bare Ru(0001), inhibitor layer of benzotriazole (bound by benzotriazole → C6H5N3*), 1.57 nm² cell
functional: RPBE//r²SCAN+rVV10
remark: r2SCAN+rVV10 missed its lab check on layers' densities and losses
saturation density of molecules, until sites are exhausted or further molecules bind over 2.1 eV more weakly than the first: 2.5 molecules per nm²

methylated amorphous SiO₂ with 2.8 Si-CH₃/nm² and 1.4 OH/nm² (model of SiOCH), inhibitor layer of benzotriazole (bound by benzotriazole + OH* → C6H4N3* + H2O), surface cell area 1.45 nm²
functional: rev-vdW-DF2//r²SCAN+rVV10
remark: r2SCAN+rVV10 missed its lab check on layers' densities and losses; another form might fill its gaps; one patch of a glass that a learned potential made; the full layer is unfavourable at 200 °C and 100 Pa; the slab may have a lower form; this layer may not form
saturation density of molecules, until sites are exhausted or further molecules bind over 0.5 eV more weakly than the first: 0.7 molecules per nm²

bare Mo(110), inhibitor layer of methanesulfonic acid (bound by MeSO3H → CH3SO3* + ½ H2), 1.54 nm² cell
functional: r²SCAN+rVV10
remark: this method missed its lab check on layers' densities and losses
saturation density of molecules, until sites are exhausted or further molecules bind over 2.0 eV more weakly than the first: 5.9 molecules per nm²

amorphous Al₂O₃ surface bearing 7.2 OH groups per nm², inhibitor layer of ethanethiol (bound by EtSH + OH* → C2H5S* + H2O), surface cell area 1.11 nm²
functional: HSE06-D3(BJ)//r²SCAN+rVV10
remark: r2SCAN+rVV10 missed its lab check on layers' densities and losses; one patch of a glass that a learned potential made; the full layer is unfavourable at 200 °C and 100 Pa; the slab has a lower form
saturation density of molecules, until sites are exhausted or further molecules bind over 0.5 eV more weakly than the first: 5.4 molecules per nm²

a-Si₃N₄ slab terminated by NH₂ (4.3 nm⁻²) and NH (4.3 nm⁻²), inhibitor layer of hexanethiol (bound by HexSH → C6H13S* + H*, opening a bond of the surface), surface cell area 1.16 nm²
functional: ωB97M-V//r²SCAN+rVV10
remark: r2SCAN+rVV10 missed its lab check on layers' densities and losses; one patch of a glass that a learned potential made; sensitive to the site; the slab has a lower form; this layer may not form
saturation density of molecules, until sites are exhausted or further molecules bind over 1.0 eV more weakly than the first: 2.6 molecules per nm²

amorphous HfO₂ surface bearing 6.7 OH groups per nm², inhibitor layer of ethanol (bound by EtOH + OH* → C2H5O* + H2O), surface cell area 1.19 nm²
functional: r²SCAN+rVV10
remark: this method missed its lab check on layers' densities and losses; one patch of a glass that a learned potential made
saturation density of molecules, until sites are exhausted or further molecules bind over 0.7 eV more weakly than the first: 5.9 molecules per nm²

bare W(110), inhibitor layer of butyl(dimethylamino)dimethylsilane (bound by SiMe2(nBu)(NMe2) → SiC8H20N* + ½ H2), 1.48 nm² cell
functional: rev-vdW-DF2//r²SCAN+rVV10
remark: r2SCAN+rVV10 missed its lab check on layers' densities and losses
saturation density of molecules, until sites are exhausted or further molecules bind over 1.5 eV more weakly than the first: 2.0 molecules per nm²

Cu(111) (clean surface), inhibitor layer of p-toluidine (bound by toluidine → C7H8N* + ½ H2), surface cell area 1.48 nm²
functional: rev-vdW-DF2//r²SCAN+rVV10
remark: r2SCAN+rVV10 missed its lab check on layers' densities and losses
saturation density of molecules, until sites are exhausted or further molecules bind over 0.5 eV more weakly than the first: 4.7 molecules per nm²